Task: estimate the GAM result for Y₃Ru₂Zn (P4/mmm, No. 123).
Answer: density of states N(E) averaged over approximately EF ± 0.2 eV 0.694 states/eV per atom

Q: What does DSH give for Ag substituting for Pd in PdSe2O5 (C2/c) (1 in 4)?
A: The calculated E_gap (HOMO-LUMO) is 3.391 eV, the net spin magnetisation per cell is 1 Bohr magnetons and the maximum site-projected spin moment is 0.573 Bohr magnetons.